| Formula | Space group | Functional | Result |
|---|---|---|---|
| C10H18MnN2O8 | P21/c | r²SCAN+rVV10 | high-frequency edge of the phonon DOS 3310 1/cm; mean phonon frequency 1121 1/cm; Debye temperature from the mean lattice vibrational frequency 2150 K; largest phonon band gap 1207 1/cm; zero-point vibrational energy (ZPVE) 208.4 meV atom⁻¹; c<sub>v</sub> at 298 K 1.15 kJ/(kg K) |
| FeSn(BO3)2 | P-1 | r²SCAN+U | calculated bandgap energy 2.47 eV |